Simulation summary

compound, symmetry, theory, result
PHS₂, Pna2₁, r²SCAN+rVV10, distance between the nearest hydrogen and sulfur atoms 1.35 Å; distance between the nearest phosphorus and sulfur atoms 2.13 Å
PtNi₃, P6₃/mmc, r²SCAN, Ni–Ni nearest-neighbor distance 2.52 Å; distance between the nearest nickel and platinum atoms 2.57 Å
EuSc₃B₄O₁₂, C2/c, r²SCAN, distance between the nearest boron and oxygen atoms 1.37 Å; distance between the nearest scandium and oxygen atoms 2.04 Å; distance between the nearest europium and oxygen atoms 2.40 Å
AlMg₃Ba₄, P4/mmm, r²SCAN, distance between the nearest barium and aluminum atoms 3.61 Å; distance between the nearest barium and magnesium atoms 3.77 Å
RbScIn2Cl6, R-3, r²SCAN+rVV10, distance between the nearest scandium and chlorine atoms 2.48 Å; distance between the nearest indium and chlorine atoms 3.01 Å; distance between the nearest rubidium and chlorine atoms 3.20 Å
Pu2Pd2In, P4/mbm, r²SCAN, Pd–Pd nearest-neighbor distance 2.78 Å; distance between the nearest plutonium and palladium atoms 2.88 Å; distance between the nearest palladium and indium atoms 3.02 Å
CoMo₄Nb₅, P4/mmm, r²SCAN, distance between the nearest niobium and cobalt atoms 2.72 Å; distance between the nearest niobium and molybdenum atoms 2.76 Å
Sc4FeRh5, P4/mmm, r²SCAN, distance between the nearest iron and rhodium atoms 2.65 Å; distance between the nearest scandium and rhodium atoms 2.76 Å
Ac₃YRb₄O₈, R3̄m, r²SCAN, distance between the nearest yttrium and oxygen atoms 2.37 Å; distance between the nearest actinium and oxygen atoms 2.51 Å; distance between the nearest rubidium and oxygen atoms 2.98 Å
AlInBa₂O₅, Imma, r²SCAN, distance between the nearest aluminum and oxygen atoms 1.75 Å; distance between the nearest indium and oxygen atoms 2.13 Å; distance between the nearest barium and oxygen atoms 2.66 Å
Pa₂NaRb₃Te₆, C2/m, r²SCAN+rVV10, distance between the nearest protactinium and tellurium atoms 3.10 Å; distance between the nearest sodium and tellurium atoms 3.26 Å; distance between the nearest rubidium and tellurium atoms 3.55 Å
SnY₂LaC, P4/mmm, r²SCAN, distance between the nearest yttrium and carbon atoms 2.47 Å; distance between the nearest lanthanum and carbon atoms 2.59 Å; distance between the nearest lanthanum and tin atoms 3.49 Å
bismuth orthotantalate (BiTaO₄), C2/c, r²SCAN, distance between the nearest tantalum and oxygen atoms 1.94 Å; distance between the nearest bismuth and oxygen atoms 2.34 Å
ErFe5P3, Pnma, r²SCAN, distance between the nearest iron and phosphorus atoms 2.27 Å; distance between the nearest erbium and phosphorus atoms 2.80 Å
Ni₂CuSe₄, Cmmm, r²SCAN, distance between the nearest nickel and selenium atoms 2.35 Å; distance between the nearest copper and selenium atoms 2.37 Å
Ga₅Ni₃Y₂, Ibam, r²SCAN, distance between the nearest nickel and gallium atoms 2.39 Å; distance between the nearest yttrium and gallium atoms 2.99 Å
Co₂MnSc₆, Immm, r²SCAN, Co–Co nearest-neighbor distance 2.20 Å; distance between the nearest scandium and cobalt atoms 2.50 Å; distance between the nearest manganese and cobalt atoms 2.81 Å; distance between the nearest scandium and manganese atoms 2.86 Å
Sn₆Co₄Zr, I4̄2m, r²SCAN, distance between the nearest cobalt and tin atoms 2.49 Å; distance between the nearest zirconium and cobalt atoms 3.04 Å
Ga₅AgRh₄, P4/mmm, r²SCAN, distance between the nearest rhodium and gallium atoms 2.60 Å; distance between the nearest silver and gallium atoms 2.83 Å
ZnRu₄Nb₃, I4/mmm, r²SCAN, distance between the nearest niobium and ruthenium atoms 2.66 Å; distance between the nearest ruthenium and zinc atoms 2.69 Å
UTm₂Sr₃P₆, C2/m, r²SCAN+rVV10, distance between the nearest uranium and phosphorus atoms 2.69 Å; distance between the nearest thulium and phosphorus atoms 2.81 Å; distance between the nearest strontium and phosphorus atoms 3.03 Å
CoMnGe, P6̄2m, r²SCAN, distance between the nearest cobalt and germanium atoms 2.34 Å; distance between the nearest manganese and germanium atoms 2.56 Å
Ni₁₂CrV₃, P4/mmm, r²SCAN, distance between the nearest vanadium and nickel atoms 2.42 Å; Ni–Ni nearest-neighbor distance 2.47 Å; distance between the nearest chromium and nickel atoms 2.50 Å
Pd6Au3Te, P21/m, r²SCAN, distance between the nearest palladium and tellurium atoms 2.61 Å; Pd–Pd nearest-neighbor distance 2.74 Å; distance between the nearest palladium and gold atoms 2.77 Å